First-principles data

According to PBEsol, Mg2NbN3 in C2/c has a formation energy from the elements of -1.11 eV per atom.

According to BEEF-vdW, RuRhAl2 in No. 123 has a formation energy from the elements of -0.92 eV per atom.